Simulation summary

[transition-state theory on HSE06-D3(BJ)//r2SCAN+rVV10] amorphous SiO2 with 4.1 OH per nm², carrying the product of O-H* + Mo(MeCp)(CO)2(NO) → O-Mo(CO)2(NO)* + MeCpH, H2 adsorbed, 1.45 nm² cell (remark: not checked against measurements; one patch of a glass that a learned potential made; the slab has a lower form): Arrhenius desorption activation energy of the intact molecule at 250 °C = 0.21 eV, log10 of the rate constant for non-dissociative desorption in s⁻¹ at 150 °C = 12.4, log10 of the rate constant for non-dissociative desorption in s⁻¹ at 250 °C = 12.9